Formula; Functional; Remark; ΔH_f [eV per atom]
gamma-zirconium monohydride; optB88-vdW//rev-vdW-DF2; not checked against measurements; -0.45